La$_6$Zn$_5$Si (space group Cmmm)
functional: r²SCAN
remark: metallic, and in good metals electrons carry most of the heat
bulk-to-shear modulus ratio: 1.94
compressional wave velocity: 3.74 km/s
transverse sound velocity: 2.07 km/s
average sound velocity: 2.30 km/s
Debye temperature T$_D$: 230 K
minimum lattice thermal conductivity: 0.49 W m⁻¹ K⁻¹